Calculated properties

## (11-20)-oriented PtAg surface in P-6m2, 5.6 Å film
PBEsol+SOC results
density of states within about 0.2 eV of the Fermi level: 0.634 states/eV per atom

## In6Al in C2/m, (110) surface, 9.6 Å film
r²SCAN+D3(BJ)-ATM results
remark: doubtful
density of states within about 0.2 eV of the Fermi level: 0.361 states/eV per atom

## (311)-oriented fcc Ag surface, 12.5 Å film
GGA-PBE results
density of states within about 0.2 eV of the Fermi level: 0.263 states/eV per atom

## SiTiN2 in R-3m
GGA-PBE results
density of states within about 0.2 eV of the Fermi level: 0.151 states/eV per atom

## FeNiB2 in Pmc2_1
r²SCAN results
remark: doubtful
density of states within about 0.2 eV of the Fermi level: 0.208 states/eV per atom

## SrPd2As2 in I4/mmm
LDA results
density of states within about 0.2 eV of the Fermi level: 0.394 states/eV per atom

## Co3Pd2, (001) thin film, about 8 Å thick ({210} on the underlying cubic axes), with Cu for the outermost Pd
WC results
density of states within about 0.2 eV of the Fermi level: 1.121 states/eV per atom
spin polarisation near the Fermi level: -69.76 %
largest spin moment on one atom: 1.837 μB

## NiGe, (001) film, about 9 Å thick
GGA-PBE results
remark: doubtful
density of states within about 0.2 eV of the Fermi level: 0.504 states/eV per atom

## 1T-TiSe2 in P-3m1
LDA results
density of states within about 0.2 eV of the Fermi level: 0.327 states/eV per atom
mean Fermi velocity: 4.263 10⁵ m/s

## PtNiAl2 in I4/mmm, (100) surface, 6.2 Å film
LDA results
density of states within about 0.2 eV of the Fermi level: 0.414 states/eV per atom

## CaAg in Cmcm
r²SCAN results
density of states within about 0.2 eV of the Fermi level: 0.563 states/eV per atom
mean Fermi velocity: 5.856 10⁵ m/s

## W2Ag in P-3m1, (11-20) surface, 11.6 Å film
r²SCAN results
density of states within about 0.2 eV of the Fermi level: 0.804 states/eV per atom

## (010)-oriented Ti2CoCu surface in P2_1/m, 7.5 Å film
LDA results
density of states within about 0.2 eV of the Fermi level: 1.036 states/eV per atom

## Ta2ZrN3 in P-62m, (10-10) surface, 4.6 Å film
r²SCAN results
density of states within about 0.2 eV of the Fermi level: 0.350 states/eV per atom

## SiSn in P63/mmc, (11-20) surface, 7.6 Å film
GGA-PBE results
density of states within about 0.2 eV of the Fermi level: 0.527 states/eV per atom

## GeSb in Fm-3m
optB88-vdW results
density of states within about 0.2 eV of the Fermi level: 0.489 states/eV per atom
mean Fermi velocity: 14.43 10⁵ m/s

## (10-11)-oriented hcp Rh surface in P6_3/mmc, 8.3 Å film
GGA-PBE results
density of states within about 0.2 eV of the Fermi level: 1.836 states/eV per atom

## (010)-oriented Ni2SiGe surface in Pmc2_1, 5.7 Å film
r²SCAN results
density of states within about 0.2 eV of the Fermi level: 0.604 states/eV per atom

## (11-20)-oriented TiTaNbC3 surface in P3m1, 7.7 Å film
GGA-PBE results
density of states within about 0.2 eV of the Fermi level: 0.367 states/eV per atom

## (010)-oriented W2MoGeSi5 surface in Cm, 6.8 Å film
r²SCAN results
density of states within about 0.2 eV of the Fermi level: 0.674 states/eV per atom

## (11-20)-oriented WC-type VN surface, 8.2 Å film
GGA-PBEsol results
density of states within about 0.2 eV of the Fermi level: 0.655 states/eV per atom

## C54 TiSi2 in Fddd, (010) surface, 4.1 Å film
GGA-PBEsol results
density of states within about 0.2 eV of the Fermi level: 0.769 states/eV per atom

## LaNi2Ge2 in I4/mmm
r²SCAN results
density of states within about 0.2 eV of the Fermi level: 0.724 states/eV per atom

## (100)-oriented HfWO4 surface in Cmmm, 6.8 Å film
LDA results
density of states within about 0.2 eV of the Fermi level: 0.314 states/eV per atom